Computed values

At the harmonic transition-state theory on r2SCAN+rVV10//rev-vdW-DF2 level, H$_{2}$O(ads) → OH(ads) + H(ads) on Mo(110) at a Cl precoverage of 5.3 nm⁻² (A = 1.12 nm²) (remark: the same calculation in rev-vdW-DF2 missed its lab check on clean surfaces' barriers) shows a log10 k$_{fwd}$ (s⁻¹) at 200 °C of 6.3, a log10 k$_{fwd}$ (s⁻¹) at 300 °C of 7.4, a log10 k$_{fwd}$ (s⁻¹) at 400 °C of 8.2 and a log₁₀(k_−1/s⁻¹), reverse step, per site with θ = 1 for each reacting adsorbate, T = 300 °C of -3.2.

According to harmonic transition-state theory on RPBE//rev-vdW-DF2, the reaction CHCHCCH* + O* → CHCCHC* + OH* on the Ir(100) surface has a log₁₀(k$_{1}$/s⁻¹), forward step, per site with θ = 1 for each adsorbed reactant, T = 200 °C of 2.6, a log₁₀(k$_{1}$/s⁻¹), forward step, per site with θ = 1 for each adsorbed reactant, T = 300 °C of 4.4, a log₁₀(k$_{1}$/s⁻¹), forward step, per site with θ = 1 for each adsorbed reactant, T = 400 °C of 5.7 and a log₁₀(k_−1/s⁻¹), reverse step, per site with θ = 1 for each reacting adsorbate, T = 300 °C of 5.5.